With DFT-r2SCAN, we obtain for Co at the grain boundary of a Σ7 (321)[-111] symmetric tilt bicrystal of fcc Ir (solute concentration per unit boundary area: 1.21 nm⁻²) (remark: this method missed its lab check) a segregation energy at the most favorable segregation site, referenced to the lowest-energy bulk Ir site (negative means segregation is favorable) of -0.06 eV.